Simulation summary

When Pb2CdI6 (No. 162) (under 3 GPa pressure) is calculated with HSE06+D3, the computed smallest direct gap is 3.098 eV.
We ran TPSSh on Al2AsP (No. 21) and found that its computed smallest direct gap is 2.041 eV.
When HfSnS4 (No. 156) (+0.75% isotropic strain within the (0001) plane) is calculated with LDA, the computed smallest direct gap is 1.637 eV.
When Mg2ZnO3 (I4/mmm) (+1.6% uniaxial strain along [001], other dimensions held) is calculated with AM05, the computed smallest direct gap is 3.113 eV.
We ran HSE06 on Be4SO3 (No. 38) (+1% isotropic strain within the (001) plane) and found that its computed smallest direct gap is 4.264 eV.
When CdIn2HfO6 (No. 146) is calculated with DD-r²SCANH, the computed smallest direct gap is 4.611 eV.
We ran B3LYP on RaSrSTe (No. 160) and found that its computed smallest direct gap is 3.468 eV.
We ran r²SCAN0 on In5Ga2Sb7 (I-4m2) and found that its computed smallest direct gap is 0.974 eV.
When In2C3N6 (No. 12) is calculated with GW (G0W0 from r²SCAN), the computed smallest direct gap is 3.280 eV.
When Cs2Cd2SnTe4 (No. 12) (uniaxially strained by -3% along [100], zero transverse strain) is calculated with TASK, the computed smallest direct gap is 2.059 eV.
When cadmium oxide (No. 87) (uniaxially strained by +3.6% along [100], zero transverse strain) is calculated with HSE06, the computed smallest direct gap is 1.547 eV, the energy relative to the unstrained cell is 9.067 meV/atom and the uniaxial stress, positive in tension is 4.157 GPa. When CdO (Fm-3m) is measured, the smallest direct gap is 2.29 eV (polycrystal, Burstein-shifted, degenerate n-type, 0.9-1.6e20 electrons per cm3, photocurrent quantum-yield spectra).
When GaAlBAs3 (P3m1) (at 10 GPa) is calculated with r2SCAN, the computed smallest direct gap is 0.831 eV.
When MgLaNO (No. 26) is calculated with LDA, the computed smallest direct gap is 0.960 eV.
When NaHHfF6 (No. 1) is calculated with WC, the computed smallest direct gap is 7.410 eV.
We ran DD-RSH-CAM on chalcostibite CuSbS2 (Pnma) and found that its computed smallest direct gap is 1.712 eV. When it is measured, the smallest direct gap is 1.6 eV (300 K, optical absorption).
When K2PtSe2 (No. 36) (constrained to the K2PtS2 lattice) is calculated with LDA, the computed smallest direct gap is 1.401 eV.